Computed values

r²SCAN gives Sc2PdSi3 (Fmmm) (remark: metallic, and in good metals electrons carry most of the heat) a K/μ of 1.86, a longitudinal speed of sound of 6.60 km s⁻¹, a S-wave velocity VS of 3.70 km s⁻¹, a Debye sound velocity vD of 4.11 km s⁻¹, a TD of 474 K and a lower limit of lattice thermal conductivity of 1.2 W m⁻¹ K⁻¹.

r²SCAN gives ScInGa2 (P4/mmm) (remark: metallic, and in good metals electrons carry most of the heat) a K/μ of 2.30, a longitudinal speed of sound of 4.27 km s⁻¹, a S-wave velocity VS of 2.24 km s⁻¹, a Debye sound velocity vD of 2.50 km s⁻¹, a TD of 280 K and a lower limit of lattice thermal conductivity of 0.69 W m⁻¹ K⁻¹.

r²SCAN gives tetragonal YPt9In2 (P4/mmm, #123) (remark: metallic, and in good metals electrons carry most of the heat) a K/μ of 2.92, a longitudinal speed of sound of 4.17 km s⁻¹, a S-wave velocity VS of 2.02 km s⁻¹, a Debye sound velocity vD of 2.27 km s⁻¹, a TD of 265 K and a lower limit of lattice thermal conductivity of 0.70 W m⁻¹ K⁻¹.

r2SCAN+rVV10 gives monoclinic Bi3InSn2Se8 (C2/m, #12) a K/μ of 1.80, a longitudinal speed of sound of 3.05 km s⁻¹, a S-wave velocity VS of 1.72 km s⁻¹, a Debye sound velocity vD of 1.92 km s⁻¹, a TD of 187 K and a lower limit of lattice thermal conductivity of 0.39 W m⁻¹ K⁻¹.

r²SCAN predicts that rhombohedral Ca2Hf7O16 (R-3, #148) has a K/μ of 1.97, a longitudinal speed of sound of 6.15 km s⁻¹, a S-wave velocity VS of 3.38 km s⁻¹, a Debye sound velocity vD of 3.77 km s⁻¹, a TD of 488 K and a lower limit of lattice thermal conductivity of 1.4 W m⁻¹ K⁻¹.

r2SCAN+rVV10 gives In2BiSb (I-42d) a K/μ of 2.15, a longitudinal speed of sound of 3.25 km s⁻¹, a S-wave velocity VS of 1.74 km s⁻¹, a Debye sound velocity vD of 1.94 km s⁻¹, a TD of 175 K and a lower limit of lattice thermal conductivity of 0.34 W m⁻¹ K⁻¹.

r²SCAN gives hexagonal Ca5(PO4)3Cl (P63/m, #176) a K/μ of 1.81, a longitudinal speed of sound of 6.56 km s⁻¹, a S-wave velocity VS of 3.70 km s⁻¹, a Debye sound velocity vD of 4.12 km s⁻¹, a TD of 522 K and a lower limit of lattice thermal conductivity of 1.4 W m⁻¹ K⁻¹.

r²SCAN predicts that tetragonal Sr4Ta3O10 (I4/mmm, #139) (remark: metallic, and in good metals electrons carry most of the heat) has a K/μ of 2.24, a longitudinal speed of sound of 6.04 km s⁻¹, a S-wave velocity VS of 3.20 km s⁻¹, a Debye sound velocity vD of 3.57 km s⁻¹, a TD of 445 K and a lower limit of lattice thermal conductivity of 1.2 W m⁻¹ K⁻¹.

r²SCAN predicts that monoclinic AgAuSe4 (P2/c, #13) has a K/μ of 2.07, a longitudinal speed of sound of 2.92 km s⁻¹, a S-wave velocity VS of 1.58 km s⁻¹, a Debye sound velocity vD of 1.76 km s⁻¹, a TD of 182 K and a lower limit of lattice thermal conductivity of 0.41 W m⁻¹ K⁻¹.

Experiment gives Ir (Fm-3m) a longitudinal speed of sound of 5.38 km/s (298 K) and a transverse speed of sound of 3.145 km/s (298 K, quasi-isotropic). Experiment gives Ir (cubic, Fm-3m) a Debye temperature of 420 K. r²SCAN gives hcp Ir (P63/mmc, #194) (remark: metallic, and in good metals electrons carry most of the heat) a K/μ of 2.49, a longitudinal speed of sound of 5.08 km s⁻¹, a S-wave velocity VS of 2.60 km s⁻¹, a Debye sound velocity vD of 2.91 km s⁻¹, a TD of 357 K and a lower limit of lattice thermal conductivity of 0.97 W m⁻¹ K⁻¹.

r²SCAN gives LaRhCu4 (Cmmm) (remark: metallic, and in good metals electrons carry most of the heat) a K/μ of 2.48, a longitudinal speed of sound of 4.74 km s⁻¹, a S-wave velocity VS of 2.43 km s⁻¹, a Debye sound velocity vD of 2.72 km s⁻¹, a TD of 324 K and a lower limit of lattice thermal conductivity of 0.85 W m⁻¹ K⁻¹.

r2SCAN+rVV10 predicts that triclinic C16H22CdN4O8 (P-1, #2) has a K/μ of 2.70, a longitudinal speed of sound of 4.49 km s⁻¹, a S-wave velocity VS of 2.23 km s⁻¹, a Debye sound velocity vD of 2.51 km s⁻¹, a TD of 357 K and a lower limit of lattice thermal conductivity of 1.1 W m⁻¹ K⁻¹.

r²SCAN predicts that BaSrCr2O8 (R-3) has a K/μ of 2.56, a longitudinal speed of sound of 4.19 km s⁻¹, a S-wave velocity VS of 2.12 km s⁻¹, a Debye sound velocity vD of 2.38 km s⁻¹, a TD of 285 K and a lower limit of lattice thermal conductivity of 0.76 W m⁻¹ K⁻¹.

r²SCAN gives tetragonal YPtIn6 (P4/mmm, #123) (remark: metallic, and in good metals electrons carry most of the heat) a K/μ of 3.47, a longitudinal speed of sound of 3.41 km s⁻¹, a S-wave velocity VS of 1.55 km s⁻¹, a Debye sound velocity vD of 1.75 km s⁻¹, a TD of 179 K and a lower limit of lattice thermal conductivity of 0.43 W m⁻¹ K⁻¹.

r2SCAN+rVV10 gives cubic AgRh2Te4 (Fd-3m, #227) (remark: metallic, and in good metals electrons carry most of the heat) a K/μ of 4.48, a longitudinal speed of sound of 3.67 km s⁻¹, a S-wave velocity VS of 1.52 km s⁻¹, a Debye sound velocity vD of 1.72 km s⁻¹, a TD of 175 K and a lower limit of lattice thermal conductivity of 0.43 W m⁻¹ K⁻¹.

r²SCAN predicts that tetragonal LaNiRuB2 (I-4m2, #119) (remark: metallic, and in good metals electrons carry most of the heat) has a K/μ of 1.74, a longitudinal speed of sound of 5.65 km s⁻¹, a S-wave velocity VS of 3.22 km s⁻¹, a Debye sound velocity vD of 3.58 km s⁻¹, a TD of 438 K and a lower limit of lattice thermal conductivity of 1.1 W m⁻¹ K⁻¹.